1. the aqueous cleavage of the Si-O bond of Si(CH3)3-OSi(OH)3 (a cluster model of a silylated oxide or low-k film) by HF with acetic acid, 3 further explicit waters, etchant at 1 mol/L, its parts already together, associative path: ωB97M-V/C-PCM//B3LYP-D4 (remark: this method missed its lab check) Gibbs free energy of association of the separated reactants into the reactant complex at 25 °C 14.3 kJ/mol, G_rel of the 1st TS (Si–F formation with 2-fold H transfer, 25 °C, separated reactants as reference) 106.7 kJ/mol, Gibbs energy of the addition intermediate at 25 °C measured from the isolated reactants 104.7 kJ/mol, Gibbs free energy of TS2 (Si–O bond cleavage with 3 H transfers) relative to the separated reactants at 25 °C 112.1 kJ/mol, Gibbs free energy of the product complex relative to the separated reactants at 25 °C 21.0 kJ/mol
2. hcp-Ru Σ7 (0001) twist GB with Si at the boundary, substituting for Ru, 2.26 solute atoms per nm²: r2SCAN (remark: the solute changed the boundary's structure) minimum Si-Ru distance 2.40 Å, Bader charge on the silicon solute 0.43 e, extra boundary-normal displacement of the grains compared with the clean boundary (positive = expansion) 0.00 Å
3. cyclo[C(CH2CH3)(SiCl3)CHCHCHCH] adsorbed on Si-terminated NiSi2(111): rev-vdW-DF2 (remark: this method missed its lab check on binding energies) harmonic free energy of adsorption at 10 Pa and 200 °C 0.56 eV, harmonic free energy of adsorption at 10 Pa and 300 °C 0.87 eV, harmonic free energy of adsorption at 10 Pa and 400 °C 1.17 eV
4. the gas-phase dissociation Si2Cl6 → Si(SiCl3)Cl2 + Cl: CCSD(T)//ωB97X-D3(BJ) (remark: not checked against measurements) BDE at 0 K 4.60 eV